Calculated properties

With DFT-PBEsol, we obtain for AlNbO<sub>4</sub> [Pnc2] (+2.4% [100] uniaxial strain) (remark: without LO-TO splitting) a highest Γ-point phonon frequency of 856 cm-1.
With HSE06+BSE, we obtain for ilmenite-type ZnTiO<sub>3</sub> [R-3] (+0.75% [0001] uniaxial strain) an E<sub>B</sub> of the lowest-lying direct exciton of 0.413 eV, a lowest bright exciton energy of 4.399 eV and a refractive index at 589 nm including excitonic effects of 2.401.